According to PBE, cubic LaAlO3 (space group Pm-3m) (+3% uniaxial strain along [110]) has a density of 6.265 g/cm³, a mean distance to the nearest neighbour of 2.070 Å, a shortest distance from Al to its first shell of neighbours of 1.891 Å, a longest distance from Al to its first shell of neighbours of 1.936 Å and a mean transverse strain of -0.608 %. Experiment gives unstrained LaAlO3 (rhombohedral perovskite, R-3c) a density of 6.51 g/cm³.
According to PBEsol, the vanadium molybdenum telluride VMoTe4 (space group P2/m) has a density of 7.314 g/cm³, a mean distance to the nearest neighbour of 2.677 Å, a lattice constant a of 6.060 Å, a lattice constant b of 3.493 Å, a lattice constant c of 7.051 Å and a β of the conventional cell of 90.12 °.
At the PBEsol level, HgCuSTe (space group P3m1) shows a density of 7.138 g/cm³, a mean distance to the nearest neighbour of 2.376 Å, a lattice constant a of 4.027 Å, a lattice constant c of 7.019 Å and a mean distance from the Cu site to its first shell of neighbours of 2.208 Å.
According to PBE, the tantalum molybdenum carbide TaMo3C4 (space group Cmmm) has a density of 10.09 g/cm³, a mean distance to the nearest neighbour of 2.196 Å, a lattice constant a of 6.203 Å, a lattice constant b of 8.803 Å, a lattice constant c of 3.116 Å and a mean distance from the Mo site to its 6 nearest neighbours of 2.197 Å.